DFT results

We ran PBE0-D3(BJ)//ωB97X-D3(BJ) on oxygen atom transfer between MoO2Br2 and CO to give MoOBr2 and CO2 in the gas phase (remark: the same calculation in ωB97M-V missed its lab check on activation energies) and found that its ΔH‡(298 K) relative to separated reactants on the singlet surface is 96.6 kJ/mol.
We ran transition-state theory on r²SCAN+rVV10 on the reaction PH3(g) + H* → PH2* + H2(g) (exchange with a surface group; the two bonds swap partners) at a surface Ge atom on Ge(110) surface with H termination (lateral cell area of 1.36 nm²) (remark: not checked against measurements) and found that its log10 of the number of barrier crossings per second per free site from the gas at 1 Torr, 300 °C is -14.0, its log10 of the number of barrier crossings per second per free site from the gas at 1 Torr, 400 °C is -11.4 and its log10 of the number of barrier crossings per second per free site from the gas at 1 Torr, 500 °C is -9.5.
When the reaction SiF2ClI⁺(g) → SiFClI(g) + F⁺(g) is calculated with ωB97M-V//ωB97X-D3(BJ) (remark: not checked against measurements), the E_diss at 0 K is 14.00 eV.
When the reaction SiMe2(nOct)(NMe2) → SiMe2(nOct)* + NMe2* (SiMe2(nOct)(NMe2) = (dimethylamino)dimethyl(octyl)silane) on clean ruthenium (0001) surface (slab cell with a surface area of 1.57 nm²) is calculated with optB88-vdW//r²SCAN+rVV10 (remark: not checked against measurements), the reaction energy from the separated reactants to the adsorbed products, with the surface annealed is -2.41 eV.